Relaxed structures from a DFT study of interstitial H in amorphous In-Mg oxide (In:Mg = 5:1)

They can include metastable forms and reference structures, such as a clean host or a free molecule. Learned potentials proposed many of the starting structures, and made any amorphous part.

A periodic cell (HIn50Mg10O85, charge +1), relaxed in r2SCAN:
146
Lattice="12.3218 0 0 0 12.3218 0 0 0 12.3218" pbc="T T T"
In 3.622 7.29 0.031
O 3.533 5.108 0.126
O 1.66 7.806 0.114
In 12.09 10.016 0.097
Mg 6.851 3.656 0.195
O 3.829 10.078 0.248
O 5.506 7.9 0.9
O 5.289 0.372 1.122
O 10.047 4.103 1.078
O 9.143 7.575 1.082
In 12.244 4.049 1.228
O 0.422 11.738 1.213
O 7.195 10.288 1.253
In 7.505 0.03 1.426
O 7.339 2.199 1.428
O 12.06 6.209 1.531
In 7.202 6.634 1.457
In 9.129 9.63 1.683
In 3.815 11.361 1.89
In 11.129 0.655 1.956
O 3.742 2.76 2.012
O 5.863 4.917 1.986
In 1.254 7.719 2.13
O 11.854 9.264 2.145
O 9.434 11.73 2.119
Mg 10.161 6.025 2.21
In 3.771 4.953 2.266
O 3.317 7.009 2.292
O 0.07 2.257 2.536
O 2.337 9.66 2.538
In 8.731 3.17 2.607
O 1.75 4.446 2.74
In 5.497 1.882 2.834
O 8.44 5.17 3.017
In 4.809 8.381 2.956
Mg 0.93 11.083 3.035
O 2.45 0.15 3.099
In 2.096 2.289 3.331
O 6.783 0.304 3.405
O 6.634 7.38 3.399
O 4.884 10.411 3.426
O 9.821 1.612 3.465
H 2.57 9.687 3.484
O 11.162 4.588 3.863
O 9.171 9.701 3.867
In 6.475 5.141 3.999
O 9.818 7.091 4.003
In 11.121 8.648 4.029
O 11.665 11.904 4.023
O 6.814 3.039 4.06
O 0.692 7.372 4.104
In 0.746 5.2 4.417
In 9.538 11.801 4.352
O 4 1.744 4.606
O 4.402 4.803 4.63
In 11.271 2.551 4.652
In 6.314 11.242 4.805
In 8.037 8.077 4.867
O 3.909 8.176 4.856
O 1.787 10.534 4.951
O 1.011 3.067 5.075
In 9.571 5.335 5.121
In 3.083 12.23 5.27
O 9.323 3.314 5.553
O 7.976 0.154 5.714
O 7.489 5.976 5.654
In 3.631 6.378 5.737
In 1.578 8.541 5.654
In 7.57 2.248 5.849
O 11.907 9.188 5.82
O 6.66 9.409 5.786
Mg 4.389 3.138 5.918
In 0.043 11.328 6.032
O 1.643 5.893 6.197
O 4.769 11.438 6.273
Mg 4.586 9.373 6.36
O 10.274 11.187 6.433
O 1.474 0.442 6.519
O 9.112 8.211 6.72
O 11.279 1.883 6.753
O 6.092 3.314 6.92
O 10.78 5.338 6.883
In 0.982 2.384 7.129
O 2.889 8.579 7.168
O 3.083 2.888 7.405
In 6.535 5.364 7.488
Mg 10.688 9.279 7.472
O 4.399 5.952 7.606
In 9.038 12.296 7.616
In 10.082 3.369 7.733
Mg 0.207 5.964 7.697
O 8.394 1.904 7.926
In 7.467 9.116 7.889
In 9.508 6.6 8.148
O 8.472 4.647 8.196
O 5.317 9.3 8.244
O 0.043 10.332 8.163
O 0.638 4.112 8.348
O 11.54 7.571 8.266
In 2.673 4.781 8.403
O 7.281 7.118 8.423
O 7.453 11.194 8.505
In 5.306 11.493 8.497
In 3.807 7.823 8.901
O 3.283 11.938 8.875
O 1.859 6.613 9.045
In 6.973 2.932 9.127
In 3.252 1.654 9.238
O 9.389 9.322 9.179
In 12.241 12.052 9.204
O 5.512 1.333 9.279
In 0.742 8.549 9.337
O 0.913 1.517 9.491
O 6.083 4.764 9.528
O 10.106 12.252 9.521
O 10.59 3.067 9.807
O 3.13 3.61 10.089
O 2.603 9.086 10.062
Mg 0.225 3.426 10.218
O 9.315 6.377 10.276
In 6.949 6.644 10.415
In 8.552 10.823 10.422
O 4.753 6.896 10.583
O 5.373 11.159 10.665
Mg 4.629 4.765 10.793
In 3.082 10.964 10.763
In 9.552 1.499 10.88
O 0.824 11.218 10.943
O 8.125 3.036 10.991
O 7.455 8.746 10.979
In 9.66 8.214 11.134
O 11.795 8.329 11.125
In 9.725 4.553 11.264
In 5.611 0.838 11.386
O 11.858 4.901 11.403
O 7.844 0.186 11.511
O 3.067 0.839 11.484
O 5.267 2.922 11.688
In 0.879 0.81 11.949
Mg 0.18 6.636 11.916
O 7.449 5.486 12.076
In 5.905 9.663 12.092
O 9.943 10.139 12.056
O 11.078 1.196 12.224
O 1.135 2.866 12.194
In 3.221 2.939 12.251

A periodic cell (HIn50Mg10O85, charge +1), relaxed in HSE06:
146
Lattice="12.3218 0 0 0 12.3218 0 0 0 12.3218" pbc="T T T"
In 3.658 7.196 0.05
Mg 6.888 3.614 0.141
O 1.707 7.705 0.078
In 12.022 10.068 0.111
O 3.597 5.054 0.15
O 3.829 10.128 0.239
O 5.507 7.9 0.895
O 5.29 0.389 1.112
O 10.046 4.115 1.067
O 9.12 7.588 1.093
In 12.245 4.048 1.216
O 7.179 10.32 1.228
O 0.392 11.768 1.218
In 7.49 0.05 1.433
O 7.352 2.211 1.437
O 12.063 6.194 1.536
In 7.198 6.617 1.468
In 9.079 9.641 1.686
In 3.841 11.367 1.899
In 11.117 0.679 1.959
O 3.747 2.759 2.031
O 5.849 4.959 2.054
In 1.274 7.74 2.087
O 11.867 9.247 2.112
O 9.416 11.749 2.129
Mg 10.163 6.029 2.221
In 3.776 4.95 2.303
O 3.327 7.007 2.28
O 0.07 2.274 2.532
O 2.323 9.682 2.524
In 8.731 3.187 2.606
O 1.767 4.446 2.744
In 5.493 1.899 2.846
O 8.449 5.17 3.031
In 4.838 8.356 2.953
Mg 0.947 11.114 3.03
O 2.472 0.157 3.104
In 2.094 2.293 3.333
O 6.733 0.304 3.4
O 6.679 7.404 3.393
O 4.904 10.386 3.4
O 9.836 1.641 3.462
H 2.58 9.682 3.459
O 11.172 4.616 3.891
O 9.195 9.703 3.852
In 6.478 5.15 4.034
O 9.835 7.102 4.025
In 11.143 8.651 3.995
O 11.665 11.889 4.022
O 6.808 3.046 4.064
O 0.716 7.403 4.062
In 0.76 5.225 4.387
In 9.555 11.796 4.351
O 3.98 1.757 4.629
In 11.271 2.592 4.649
O 4.408 4.837 4.678
O 3.959 8.149 4.828
In 6.297 11.243 4.798
In 8.058 8.09 4.872
O 1.795 10.541 4.963
O 1.018 3.078 5.055
In 9.576 5.352 5.137
In 3.073 12.246 5.285
O 9.314 3.336 5.547
In 1.571 8.551 5.631
O 7.985 0.163 5.684
O 7.491 5.985 5.668
In 7.58 2.256 5.836
In 3.615 6.407 5.79
O 11.905 9.186 5.802
O 6.686 9.427 5.78
Mg 4.387 3.157 5.933
In 0.041 11.321 6.027
O 1.611 5.922 6.16
Mg 4.607 9.35 6.328
O 4.756 11.422 6.259
O 10.279 11.211 6.436
O 1.453 0.447 6.513
O 11.298 1.952 6.732
O 9.099 8.21 6.745
O 6.109 3.31 6.917
O 10.764 5.349 6.907
In 0.998 2.406 7.096
O 2.938 8.46 7.091
O 3.082 2.886 7.427
In 6.538 5.356 7.5
Mg 10.689 9.271 7.472
O 4.394 5.916 7.632
In 9.008 12.282 7.605
In 10.073 3.376 7.726
Mg 0.214 5.966 7.69
O 8.399 1.895 7.909
In 7.456 9.099 7.892
O 8.473 4.647 8.197
In 9.502 6.596 8.172
O 5.305 9.287 8.224
O 0.031 10.331 8.168
O 0.664 4.11 8.346
O 11.531 7.566 8.288
In 2.681 4.777 8.446
O 7.28 7.108 8.442
O 7.442 11.174 8.493
In 5.293 11.468 8.495
In 3.779 7.825 8.905
O 3.293 11.947 8.89
O 1.853 6.618 9.033
In 6.974 2.912 9.108
In 3.253 1.651 9.249
O 9.373 9.319 9.204
In 12.224 12.038 9.213
O 5.52 1.32 9.278
In 0.701 8.536 9.379
O 0.893 1.492 9.527
O 6.101 4.739 9.531
O 10.091 12.25 9.508
O 10.592 3.066 9.796
O 2.567 9.133 9.985
O 3.149 3.594 10.103
Mg 0.224 3.414 10.204
O 9.316 6.37 10.306
In 6.929 6.64 10.424
In 8.533 10.822 10.419
O 4.736 6.879 10.568
O 5.376 11.143 10.652
Mg 4.665 4.72 10.804
In 3.062 10.968 10.766
In 9.561 1.49 10.867
O 8.153 3.032 10.965
O 7.436 8.736 10.99
O 0.791 11.222 10.961
In 9.755 4.539 11.248
In 9.638 8.213 11.151
O 11.781 8.344 11.172
In 5.614 0.808 11.373
O 11.871 4.888 11.399
O 7.847 0.186 11.5
O 3.051 0.837 11.481
O 5.282 2.882 11.689
In 0.866 0.824 11.939
Mg 0.163 6.628 11.93
O 7.375 5.483 12.083
In 5.887 9.66 12.093
O 9.904 10.139 12.067
O 11.067 1.204 12.225
O 1.156 2.864 12.214
In 3.241 2.915 12.27

A periodic cell (HIn50Mg10O85, charge -1), relaxed in r2SCAN:
146
Lattice="12.3218 0 0 0 12.3218 0 0 0 12.3218" pbc="T T T"
O 1.16 2.85 0.016
In 3.232 2.945 0.018
In 3.754 7.288 0.044
Mg 6.886 3.569 0.106
O 5.965 7.423 0.143
In 12.052 10.022 0.075
O 3.562 5.074 0.202
O 1.755 7.778 0.242
H 2.695 11.005 0.273
O 9.165 7.482 0.944
O 5.381 0.343 1.048
O 4.36 9.379 0.997
O 10.078 4.138 1.187
O 0.276 11.711 1.212
In 12.258 4.027 1.345
O 7.22 10.19 1.31
In 7.539 12.288 1.349
O 7.422 2.204 1.412
In 7.345 6.48 1.423
In 9.18 9.568 1.597
O 12.189 6.197 1.673
O 11.238 9.104 1.803
In 3.882 11.365 1.752
In 11.068 0.684 1.936
O 5.959 4.875 2.003
O 3.865 2.75 2.099
O 9.422 11.733 2.052
Mg 10.255 6.17 2.232
O 3.616 7.02 2.236
In 3.845 4.93 2.344
In 1.483 7.487 2.284
O 2.435 0.265 2.573
O 0.016 2.227 2.623
In 5.646 1.905 2.705
In 8.725 3.249 2.658
O 1.822 4.307 2.792
In 4.95 8.573 2.92
O 8.494 5.269 3.087
Mg 1.047 11.337 3.103
O 1.228 9.371 3.161
O 6.723 7.488 3.251
O 6.838 0.304 3.352
In 2.15 2.161 3.366
O 9.748 1.607 3.477
O 4.766 10.588 3.497
In 11.234 8.966 3.849
O 9.156 9.771 3.841
O 11.233 4.598 3.944
In 6.449 5.229 4.035
O 10.02 7.229 4.005
O 11.595 11.854 4.014
O 6.761 3.091 4.061
O 1.543 6.952 4.341
In 9.413 11.846 4.291
In 0.852 4.982 4.541
O 4.361 4.897 4.621
In 11.189 2.549 4.664
O 4.115 8.25 4.793
In 8.085 8.172 4.806
In 6.199 11.371 4.831
O 3.734 1.676 4.862
O 0.951 2.844 5.122
In 9.618 5.459 5.106
O 1.874 11.143 5.115
In 1.878 9.01 5.154
O 9.245 3.421 5.463
O 7.457 6.081 5.646
O 7.901 0.246 5.709
In 3.361 6.519 5.665
O 12.079 9.206 5.682
O 6.706 9.512 5.771
In 7.521 2.35 5.867
Mg 4.267 3.243 5.931
In 12.261 11.353 6.035
In 3.017 0.188 6.203
Mg 4.695 9.357 6.341
O 1.728 5.361 6.428
O 10.177 11.165 6.372
O 4.816 11.474 6.444
O 9.077 8.177 6.688
O 11.128 1.963 6.78
O 5.997 3.378 6.922
O 10.753 5.325 6.904
O 2.855 8.51 6.93
O 1.082 0.44 7.147
In 0.817 2.527 7.224
O 2.989 2.751 7.448
Mg 10.696 9.237 7.36
In 6.435 5.461 7.498
O 4.33 5.992 7.499
In 8.996 0.013 7.567
Mg 0.184 5.972 7.705
In 9.991 3.438 7.772
O 8.332 1.946 7.901
In 7.482 9.114 7.915
O 8.367 4.686 8.137
In 9.454 6.609 8.149
O 12.28 10.313 8.136
O 11.469 7.556 8.219
O 5.291 9.283 8.246
In 2.628 4.822 8.372
O 0.546 4.14 8.51
O 7.234 7.139 8.521
O 7.435 11.212 8.513
In 5.304 11.443 8.595
In 3.69 7.852 8.794
O 3.245 12.004 8.755
O 1.769 6.69 8.958
O 9.451 9.348 9.049
In 6.897 2.959 9.1
In 12.299 12.13 9.069
O 5.482 1.298 9.279
In 3.178 1.72 9.335
In 0.655 8.575 9.271
O 10.117 0.011 9.431
O 6.035 4.788 9.559
O 0.846 1.574 9.761
O 10.522 3.183 9.86
O 2.537 9.174 9.962
O 3.06 3.702 10.09
O 9.337 6.387 10.244
In 8.637 10.846 10.332
Mg 0.174 3.463 10.351
O 4.519 6.815 10.42
In 6.841 6.662 10.543
In 2.926 11.03 10.725
In 9.544 1.511 10.837
Mg 4.539 4.782 10.781
O 7.535 8.921 10.758
O 5.132 11.056 10.798
O 8.044 2.916 10.91
O 0.709 11.271 10.878
In 9.703 8.229 11.028
O 11.848 8.31 11.116
In 5.59 0.825 11.344
O 3.123 0.951 11.388
In 9.69 4.609 11.357
O 7.788 0.129 11.469
O 11.852 4.934 11.551
O 5.241 2.918 11.681
O 9.923 10.171 11.91
In 0.834 0.814 11.965
O 7.686 5.298 12.031
Mg 0.226 6.679 12.029
In 6.053 9.54 12.066
O 11.034 1.306 12.232

A periodic cell (HIn50Mg10O85, charge -1), relaxed in HSE06:
146
Lattice="12.3218 0 0 0 12.3218 0 0 0 12.3218" pbc="T T T"
O 1.171 2.854 0.021
In 3.243 2.938 0.018
Mg 6.916 3.541 0.046
In 3.778 7.246 0.054
O 5.977 7.411 0.133
In 12.001 10.072 0.071
O 3.606 5.047 0.212
O 1.786 7.708 0.244
H 2.715 11.008 0.272
O 5.388 0.341 1.03
O 9.155 7.489 0.959
O 4.375 9.373 1.012
O 10.093 4.141 1.18
O 0.278 11.733 1.207
In 12.268 4.033 1.335
O 7.232 10.207 1.287
O 7.443 2.216 1.4
In 7.347 6.471 1.427
In 7.539 12.291 1.351
In 9.168 9.573 1.604
O 12.19 6.197 1.686
O 11.218 9.15 1.805
In 3.91 11.367 1.769
In 11.075 0.697 1.943
O 5.957 4.898 2.038
O 3.872 2.736 2.103
O 9.418 11.756 2.068
Mg 10.252 6.173 2.24
O 3.629 7.004 2.236
In 1.503 7.473 2.28
In 3.854 4.918 2.357
O 2.454 0.233 2.616
O 0.023 2.24 2.611
In 8.741 3.257 2.642
In 5.676 1.937 2.66
O 1.84 4.298 2.796
In 4.953 8.556 2.929
O 8.504 5.261 3.087
Mg 1.044 11.313 3.099
O 6.741 7.503 3.245
O 1.199 9.339 3.171
O 6.79 0.313 3.337
In 2.149 2.147 3.365
O 9.768 1.631 3.48
O 4.787 10.567 3.497
In 11.225 8.96 3.842
O 9.159 9.777 3.845
O 6.773 3.089 4.049
O 11.248 4.617 3.978
In 6.459 5.22 4.048
O 10.011 7.234 4.016
O 11.604 11.851 4.022
O 1.567 6.936 4.333
In 9.439 11.846 4.295
In 0.876 4.975 4.537
O 4.372 4.895 4.634
In 11.187 2.579 4.671
O 4.12 8.229 4.791
In 8.084 8.181 4.81
In 6.196 11.376 4.827
O 3.677 1.682 4.902
O 0.946 2.848 5.11
In 9.621 5.467 5.112
O 1.866 11.098 5.133
In 1.856 8.976 5.161
O 9.241 3.438 5.465
O 7.453 6.082 5.648
O 7.909 0.252 5.68
In 3.374 6.51 5.676
O 12.061 9.199 5.675
In 7.532 2.357 5.85
O 6.71 9.523 5.767
Mg 4.26 3.239 5.947
In 12.261 11.335 6.038
In 3 0.162 6.181
Mg 4.694 9.35 6.326
O 1.728 5.366 6.425
O 10.181 11.195 6.378
O 4.806 11.475 6.438
O 9.057 8.182 6.704
O 11.145 2.022 6.776
O 6.01 3.374 6.913
O 10.732 5.345 6.92
O 2.866 8.483 6.913
O 1.076 0.441 7.132
In 0.832 2.534 7.205
Mg 10.685 9.238 7.373
O 2.983 2.775 7.472
In 6.437 5.457 7.507
O 4.332 5.978 7.507
In 8.964 0.005 7.563
Mg 0.178 5.976 7.705
In 9.985 3.451 7.774
O 8.334 1.946 7.876
In 7.467 9.105 7.919
O 8.366 4.693 8.136
O 12.267 10.317 8.143
In 9.446 6.612 8.158
O 11.463 7.562 8.234
O 5.282 9.279 8.233
In 2.618 4.828 8.378
O 0.551 4.139 8.501
O 7.228 7.135 8.537
O 7.419 11.203 8.505
In 5.285 11.431 8.59
In 3.675 7.854 8.796
O 3.247 12.013 8.774
O 1.766 6.698 8.949
In 6.893 2.943 9.078
O 9.433 9.356 9.059
In 12.288 12.131 9.066
O 5.485 1.29 9.277
In 3.176 1.723 9.338
In 0.639 8.574 9.287
O 10.099 0.018 9.42
O 6.048 4.772 9.566
O 0.823 1.57 9.761
O 10.516 3.204 9.865
O 2.518 9.196 9.929
O 3.066 3.702 10.087
Mg 0.169 3.474 10.336
O 9.35 6.401 10.252
In 8.614 10.85 10.332
O 4.515 6.813 10.417
In 6.835 6.651 10.547
In 2.918 11.031 10.729
In 9.556 1.514 10.827
Mg 4.545 4.77 10.772
O 7.529 8.929 10.767
O 5.126 11.045 10.793
O 8.05 2.895 10.87
O 0.695 11.285 10.881
In 9.695 8.245 11.024
O 11.845 8.335 11.14
In 5.594 0.805 11.33
O 3.103 0.959 11.382
In 9.708 4.626 11.357
O 7.788 0.128 11.47
O 11.861 4.943 11.552
O 5.248 2.888 11.684
In 0.823 0.832 11.947
O 9.898 10.175 11.906
O 7.698 5.288 12.031
Mg 0.213 6.692 12.046
In 6.05 9.534 12.074
O 11.023 1.295 12.233

A periodic cell (In50Mg10O85), relaxed in r2SCAN:
145
Lattice="12.3218 0 0 0 12.3218 0 0 0 12.3218" pbc="T T T"
O 1.231 2.782 0.032
In 3.287 2.925 0.011
In 3.611 7.319 0.033
Mg 6.945 3.612 0.107
In 12.166 9.865 0.094
O 3.541 5.107 0.195
O 1.636 7.88 0.279
O 3.851 10.053 0.296
O 5.558 7.885 0.844
O 9.09 7.474 0.941
O 5.478 0.434 0.997
O 10.081 4.138 1.101
O 7.243 10.271 1.183
O 0.325 11.599 1.218
In 7.605 0.013 1.34
In 12.281 3.974 1.341
O 7.491 2.233 1.394
In 7.212 6.581 1.396
O 12.157 6.139 1.633
In 9.186 9.572 1.569
O 11.232 8.998 1.796
In 4.026 11.499 1.788
In 11.128 0.618 1.919
O 5.917 4.91 2.028
O 3.881 2.752 2.098
O 9.457 11.704 2.058
Mg 10.206 6.184 2.177
O 3.446 7.046 2.241
In 1.354 7.454 2.331
In 3.814 4.952 2.354
O 2.459 0.241 2.495
O 0.067 2.17 2.604
In 8.811 3.243 2.643
In 5.71 1.982 2.656
O 1.822 4.287 2.806
In 4.963 8.399 2.91
O 8.529 5.24 3.06
Mg 1.102 11.297 3.117
O 1.172 9.336 3.214
O 6.782 0.304 3.325
O 6.768 7.405 3.344
O 4.905 10.425 3.312
O 9.787 1.573 3.438
In 2.182 2.135 3.367
O 9.18 9.74 3.818
O 11.263 4.5 3.918
In 11.253 8.936 3.865
O 6.827 3.082 4.043
In 6.499 5.204 4.034
O 10.071 7.181 4.001
O 11.65 11.866 4.026
In 9.481 11.805 4.297
O 1.492 6.915 4.395
In 0.858 4.928 4.577
O 4.385 4.89 4.629
In 11.229 2.46 4.66
In 8.163 8.114 4.809
O 4.109 8.22 4.792
In 6.262 11.287 4.76
O 3.714 1.628 4.87
O 0.976 2.789 5.132
In 9.672 5.388 5.072
O 1.933 11.117 5.117
In 1.887 8.971 5.189
O 9.294 3.352 5.482
O 7.558 6.013 5.643
O 7.963 0.191 5.678
In 3.365 6.488 5.693
O 12.103 9.196 5.707
O 6.75 9.456 5.736
In 7.553 2.285 5.839
Mg 4.285 3.198 5.916
In 12.308 11.331 6.047
In 3.064 0.144 6.265
Mg 4.733 9.305 6.339
O 10.236 11.11 6.379
O 4.88 11.413 6.362
O 1.776 5.291 6.454
O 9.168 8.167 6.674
O 11.163 1.868 6.774
O 6.037 3.34 6.868
O 10.805 5.266 6.891
O 2.887 8.453 6.955
O 1.115 0.372 7.198
In 0.855 2.458 7.228
In 6.477 5.404 7.421
Mg 10.767 9.188 7.385
O 3.034 2.694 7.465
O 4.375 5.983 7.522
In 9.106 0.01 7.556
In 10.03 3.381 7.731
Mg 0.24 5.888 7.729
In 7.543 9.102 7.845
O 8.368 1.903 7.899
In 9.514 6.566 8.122
O 8.409 4.629 8.159
O 11.534 7.482 8.223
O 5.361 9.255 8.228
O 0.011 10.232 8.198
In 2.7 4.74 8.391
O 7.309 7.105 8.376
O 0.62 4.061 8.527
O 7.542 11.185 8.483
In 5.421 11.462 8.5
O 3.353 11.982 8.677
In 3.795 7.791 8.809
O 1.873 6.606 9.028
In 6.983 2.989 9.088
O 9.423 9.243 9.103
In 0.09 12.031 9.141
O 5.557 1.342 9.246
In 0.731 8.492 9.285
In 3.244 1.658 9.358
O 10.209 12.269 9.441
O 6.023 4.783 9.477
O 0.949 1.483 9.815
O 10.611 3.095 9.808
O 2.629 9.08 9.979
O 3.155 3.639 10.13
O 9.332 6.308 10.249
In 8.706 10.821 10.331
Mg 0.256 3.364 10.358
In 6.926 6.644 10.362
O 4.712 6.904 10.571
O 5.334 11.13 10.634
In 3.115 10.927 10.735
In 9.618 1.483 10.826
Mg 4.643 4.789 10.84
O 8.164 3.014 10.937
O 7.462 8.708 10.887
O 0.923 11.155 10.95
In 9.68 8.163 11.073
O 11.83 8.218 11.075
In 5.702 0.847 11.29
In 9.792 4.537 11.284
O 7.902 0.17 11.428
O 3.204 0.785 11.447
O 11.931 4.855 11.519
O 5.301 2.927 11.702
O 9.97 10.118 11.901
In 0.928 0.729 12.008
O 7.361 5.449 11.999
Mg 0.228 6.619 12.006
In 5.957 9.624 12.028
O 11.118 1.258 12.224

A periodic cell (HIn50Mg10O85, charge +1), relaxed in r2SCAN:
146
Lattice="12.3218 0 0 0 12.3218 0 0 0 12.3218" pbc="T T T"
O 3.4 5.166 0.143
In 3.54 7.401 0.054
In 12.21 9.819 0.071
Mg 6.761 3.678 0.176
O 1.536 7.991 0.179
O 3.767 9.977 0.263
O 5.507 7.878 0.887
O 9.987 4.128 1.069
O 9.177 7.501 1.067
O 5.22 0.237 1.188
In 12.21 4.015 1.234
O 0.253 11.629 1.206
O 7.293 10.198 1.264
O 7.192 2.175 1.4
In 7.222 6.634 1.452
In 7.461 12.275 1.452
O 12.107 6.171 1.561
In 9.296 9.562 1.699
In 11.025 0.711 1.828
O 3.715 2.75 2.036
O 5.824 4.968 2.002
In 3.624 11.232 1.968
O 11.633 9.15 2.117
O 9.435 11.685 2.091
Mg 10.187 6.01 2.248
O 3.287 7.048 2.25
In 1.219 7.724 2.229
In 3.718 4.967 2.305
O 0.028 2.239 2.453
In 8.592 3.211 2.529
In 5.442 1.833 2.845
O 1.741 4.362 2.825
O 2.259 0.108 2.948
In 4.879 8.374 2.904
O 2.149 9.601 2.922
O 8.418 5.189 3.063
Mg 0.757 11.09 3.087
O 9.676 1.66 3.272
O 6.814 0.315 3.436
In 2.055 2.161 3.369
O 6.72 7.417 3.382
O 4.945 10.417 3.412
O 11.106 4.506 3.844
O 9.267 9.672 3.904
In 6.41 5.188 4.024
O 11.558 0.025 4.146
O 6.725 3.056 4.089
O 9.901 7.066 4.109
In 11.223 8.605 4.159
O 0.758 7.3 4.282
In 9.48 11.802 4.253
In 0.675 5.071 4.465
In 11.181 2.359 4.55
O 4.342 4.886 4.642
H 3.913 10.637 4.556
O 3.88 1.763 4.651
O 4.149 8.024 4.798
In 8.065 8.095 4.881
O 0.255 9.974 4.941
In 6.338 11.334 4.908
In 2.097 8.984 5.011
O 0.83 2.878 5.106
In 9.524 5.224 5.11
O 3.453 10.649 5.465
O 9.331 3.172 5.598
O 8.127 0.186 5.684
O 7.485 5.966 5.671
In 3.4 6.405 5.799
O 6.649 9.472 5.814
In 7.466 2.201 5.877
Mg 4.348 3.241 5.87
In 12.104 11.623 6.14
In 3.406 0.336 6.208
O 1.639 5.432 6.292
Mg 4.64 9.211 6.348
O 10.177 10.936 6.447
O 5.435 0.005 6.541
O 1.42 0.371 6.648
O 9.074 8.205 6.75
O 11.161 1.533 6.893
O 6.021 3.33 6.935
O 10.713 5.234 6.899
O 2.808 8.275 6.905
In 0.843 2.329 7.188
O 3.037 2.684 7.365
In 6.455 5.361 7.488
Mg 0.153 5.9 7.642
O 4.321 5.892 7.618
Mg 10.547 9.302 7.641
In 9.1 12.3 7.595
In 9.997 3.281 7.737
In 7.425 9.111 7.936
O 8.302 1.851 7.974
O 11.507 7.576 8.043
In 9.441 6.541 8.115
O 12.273 10.319 8.123
O 8.383 4.598 8.181
O 5.245 9.352 8.216
In 2.58 4.707 8.332
O 0.541 4.033 8.39
O 7.205 7.111 8.421
O 7.554 11.156 8.575
In 5.48 11.609 8.575
O 3.378 11.986 8.675
In 3.729 7.782 8.823
O 1.78 6.568 9.016
In 6.923 2.964 9.158
In 0.68 8.479 9.205
O 9.358 9.231 9.244
In 3.232 1.657 9.323
In 12.223 12.005 9.267
O 5.506 1.371 9.433
O 0.904 1.47 9.502
O 10.099 12.207 9.536
O 6.01 4.791 9.569
O 10.523 3.049 9.801
O 2.535 9.113 9.892
O 3.061 3.635 10.067
O 9.289 6.326 10.233
Mg 0.167 3.349 10.262
In 6.862 6.653 10.426
In 8.615 10.782 10.487
O 4.642 6.947 10.588
In 3.106 10.926 10.678
O 5.309 11.156 10.706
Mg 4.502 4.834 10.788
In 9.477 1.478 10.851
O 8.07 3.027 11.018
O 11.776 8.207 11.001
O 7.409 8.715 10.988
O 0.883 11.169 10.955
In 9.634 8.127 11.166
In 9.684 4.54 11.275
O 3.076 0.789 11.433
O 11.845 4.854 11.443
In 5.527 0.854 11.509
O 7.83 0.138 11.555
O 5.159 2.963 11.725
Mg 0.2 6.602 11.928
In 0.893 0.721 12.026
O 10.015 10.055 12.032
O 11.079 1.214 12.12
O 7.419 5.488 12.069
In 5.912 9.675 12.142
O 1.111 2.791 12.187
In 3.155 2.985 12.296
